r²SCAN predicts that a Zn atom (neighbours O at 1.90, 1.92, 1.95 and 2.33 Å; nearest metal Zn at 2.81 Å; 2.64 Å from the defect) at an O vacancy (charge +2; the missing O was bonded to 2 In and 2 Zn; nearest metals In at 2.4 Å, In at 2.5 Å, Zn at 2.6 Å, Zn at 2.6 Å and Zn at 3.4 Å) in amorphous In-Zn oxide (In:Zn = 1:5) (remark: not checked against measurements; a learned potential made the glass; without the cell's charged background, about 0.2 eV higher per unit of positive charge; with the core hole its sign may differ) has an initial-state Zn 1s binding-energy shift (relative to its element's mean in the defect-free film) of 0.44 eV and an initial-state Zn 1s binding-energy shift (relative to the same atom without the defect) of 0.62 eV.

r²SCAN predicts that a Zn atom (bonded to 4 O; 2.51 Å from the defect) at interstitial H (charge -1; as H on metal; nearest metals Zn at 1.7 Å, Zn at 2.0 Å, Zn at 2.4 Å, Zn at 2.5 Å and Zn at 2.9 Å) in amorphous oxide of Ga and Zn in the atomic ratio 1:5 (remark: not checked against measurements; a learned potential made the glass; usually not the lowest form at this charge; without the cell's charged background, about 0.2 eV higher per unit of positive charge; with the core hole its sign may differ) has an initial-state Zn 1s binding-energy shift (relative to its element's mean in the defect-free film) of 0.47 eV and an initial-state Zn 1s binding-energy shift (relative to the same atom without the defect) of 0.11 eV.

r²SCAN gives a Zn atom (bonded to 4 O; 2.41 Å from the defect) at interstitial H (charge +1; as a hydroxyl; nearest metals Zn at 2.3 Å, Zn at 2.4 Å, In at 2.7 Å, Zn at 2.9 Å and Zn at 3.2 Å) in amorphous oxide of In and Zn in the atomic ratio 1:3 (remark: not checked against measurements; a learned potential made the glass; includes a lasting rearrangement of the glass; without the cell's charged background, about 0.2 eV higher per unit of positive charge; with the core hole its sign may differ) an initial-state Zn 1s binding-energy shift (relative to its element's mean in the defect-free film) of -0.07 eV and an initial-state Zn 1s binding-energy shift (relative to the same atom without the defect) of 0.09 eV.

r²SCAN predicts that a Zn atom (bonded to 4 O; 3.59 Å from the defect) at an O vacancy holding one H (charge +1; as H on metal; the missing O was bonded to 2 Ga and 1 Zn; nearest metals Ga at 1.8 Å, Zn at 2.0 Å, Ga at 3.1 Å, Ga at 3.5 Å and Zn at 3.6 Å) in amorphous Ga-Zn oxide (Ga:Zn = 1:1) (remark: not checked against measurements; a learned potential made the glass; without the cell's charged background, about 0.2 eV higher per unit of positive charge; with the core hole its sign may differ) has an initial-state Zn 1s binding-energy shift (relative to its element's mean in the defect-free film) of 0.66 eV and an initial-state Zn 1s binding-energy shift (relative to the same atom without the defect) of 0.17 eV.

r²SCAN predicts that a Zn atom (bonded to 4 O; 3.90 Å from the defect) at an O vacancy holding two H (charge 0; as two H on metals; the missing O was bonded to 4 In; nearest metals In at 1.7 Å, In at 2.4 Å, In at 2.4 Å, In at 2.8 Å and Zn at 3.7 Å) in amorphous oxide of In and Zn in the atomic ratio 2:1 (remark: not checked against measurements; a learned potential made the glass; includes a lasting rearrangement of the glass; with the core hole its sign may differ) has an initial-state Zn 1s binding-energy shift (relative to its element's mean in the defect-free film) of -0.31 eV and an initial-state Zn 1s binding-energy shift (relative to the same atom without the defect) of 0.15 eV.

r²SCAN predicts that a Zn atom (bonded to 4 O; to 3 O without the defect; 2.56 Å from the defect) at interstitial H (charge -1; as a hydroxyl; nearest metals Zn at 2.6 Å, Zn at 2.6 Å, Zn at 2.6 Å, Ga at 2.7 Å and Zn at 2.7 Å) in amorphous In-Ga-Zn oxide (In:Ga:Zn = 1:3:6) (remark: not checked against measurements; a learned potential made the glass; metals trap two of the electrons, and in HSE06 such forms are almost never as stable as charge +1; includes a lasting rearrangement of the glass; without the cell's charged background, about 0.2 eV higher per unit of positive charge; with the core hole its sign may differ) has an initial-state Zn 1s binding-energy shift (relative to its element's mean in the defect-free film) of -0.40 eV and an initial-state Zn 1s binding-energy shift (relative to the same atom without the defect) of -0.69 eV.

r²SCAN predicts that a Zn atom (bonded to 4 O; to 3 O without the defect; 2.97 Å from the defect) at interstitial H (charge -1; as H on metal; nearest metals Ga at 1.6 Å, Ga at 2.7 Å, Zn at 3.0 Å, Zn at 3.0 Å and Ga at 3.1 Å) in amorphous oxide of Ga and Zn in the atomic ratio 2:1 (remark: not checked against measurements; a learned potential made the glass; usually not the lowest form at this charge; without the cell's charged background, about 0.2 eV higher per unit of positive charge; with the core hole its sign may differ) has an initial-state Zn 1s binding-energy shift (relative to its element's mean in the defect-free film) of -0.22 eV and an initial-state Zn 1s binding-energy shift (relative to the same atom without the defect) of -0.56 eV.

r²SCAN gives a Zn atom (bonded to 4 O; 3.98 Å from the defect) at an O vacancy holding one H (charge +1; as H on metal; the missing O was bonded to 1 In and 3 Zn; nearest metals Zn at 1.9 Å, Zn at 1.9 Å, In at 2.4 Å, Zn at 2.8 Å and In at 3.0 Å) in amorphous oxide of In and Zn in the atomic ratio 1:2 (remark: not checked against measurements; a learned potential made the glass; includes a lasting rearrangement of the glass; without the cell's charged background, about 0.2 eV higher per unit of positive charge; with the core hole its sign may differ) an initial-state Zn 1s binding-energy shift (relative to its element's mean in the defect-free film) of 0.33 eV and an initial-state Zn 1s binding-energy shift (relative to the same atom without the defect) of -0.12 eV.

r²SCAN predicts that a Zn atom (neighbours O at 1.92, 1.93 and 1.95 Å; H at 1.71 Å; nearest metal Ga at 3.12 Å; 1.71 Å from the defect) at an O vacancy holding one H (charge +1; as H on metal; the missing O was bonded to 2 In, 1 Ga and 1 Zn; nearest metals Zn at 2.0 Å, In at 2.2 Å, In at 2.3 Å, Ga at 2.5 Å and In at 3.3 Å) in a-In–Ga–Zn–O with cation ratio In:Ga:Zn = 1:2:1 (remark: not checked against measurements; a learned potential made the glass; without the cell's charged background, about 0.2 eV higher per unit of positive charge; with the core hole its sign may differ) has an initial-state Zn 1s binding-energy shift (relative to its element's mean in the defect-free film) of 0.53 eV and an initial-state Zn 1s binding-energy shift (relative to the same atom without the defect) of 0.68 eV.